First-principles data

Compound	Symmetry	Case	Theory	Remark	Surface formation energy [J m-2]
CuAg6 (11-20)	R-3m	film 5.7 angstroms in thickness	WC	doubtful: it includes the strain energy of another functional's geometry	1.41
SmOF (010)	Pnma	film 3.7 angstroms in thickness	r²SCAN	-	0.67
Sn2RhLa (001)	Cmcm	film 4.6 angstroms in thickness	r²SCAN+SOC	doubtful: it includes the strain energy of another functional's geometry	0.97
Al6Cu7 (10-11)	R-3m	film 4.1 angstroms in thickness	PET-OMat-S (machine-learned potential)	-	1.28
NbVO4 (010)	Pbcn	film 11.5 angstroms in thickness	r²SCAN	-	1.42
InZr5 (100)	Cmmm	film 4.4 angstroms in thickness	HSE12s	doubtful: it includes the strain energy of another functional's geometry	1.50
PdCoZr4 (110)	P4/mcc	film 9.1 angstroms in thickness	PBEsol	-	1.74
MgCaS2 (001)	Cmcm	film 16.4 angstroms in thickness	HSE06	-	0.30
TiRuCoGe	F-43m	(110) surface, 6.3 Å film	HSE06	doubtful: it includes the strain energy of another functional's geometry	2.13
AlCuAg2 (110)	P4mm	film 8.5 angstroms in thickness	vdW-DF3-opt2	doubtful: it includes the strain energy of another functional's geometry	1.22
KCaBiI6	P312	(11-20) surface, 11.8 Å film	PET-OMAD-S (machine-learned potential)	-	0.17
ZnAuHf4N2 (11-20)	P-6m2	film 6.4 angstroms in thickness	r²SCAN	-	1.91
TiSrN2 (100)	P4/nmm	film 17.3 angstroms in thickness	r²SCAN+SOC	-	1.36
CaSn2Bi2	R-3m	(10-11) surface, 11.6 Å film	LDA	doubtful: it includes the strain energy of another functional's geometry	0.84
Al4Mo (101)	I4/m	film 12.4 angstroms in thickness	HISS	doubtful: it includes the strain energy of another functional's geometry	1.80
MgInBr3	Pnma	(001) surface, 22.7 Å film	PET-OMAD-S (machine-learned potential)	-	0.08
Al2CuPd6 (001)	Fmmm	film 6.1 angstroms in thickness	PBEsol	-	1.81
In3AsS2 (001)	Immm	film 11.9 angstroms in thickness	LDA	doubtful: it includes the strain energy of another functional's geometry	0.67
WNbTaSi6 (100)	Fmm2	film 6.9 angstroms in thickness	r²SCAN+D3(BJ)-ATM+SOC	doubtful: it includes the strain energy of another functional's geometry	2.48
Ga2Pd2Ba3 (010)	Immm	film 9.8 angstroms in thickness	PBEsol	-	0.64
Mn4MoV5 (101)	P4/mmm	film 5.6 angstroms in thickness	r²SCAN	-	3.58
Fe3MnHf4 (110)	P4/mmm	film 11.0 angstroms in thickness	BEEF-vdW	doubtful: it includes the strain energy of another functional's geometry	2.36
InY3Mg2 (11-20)	P-3m1	film 10.6 angstroms in thickness	HSE06	doubtful: it includes the strain energy of another functional's geometry	1.07
Zn7Hf6 (10-11)	R-3m	film 13.3 angstroms in thickness	vdW-DF3-opt2	doubtful: it includes the strain energy of another functional's geometry	2.01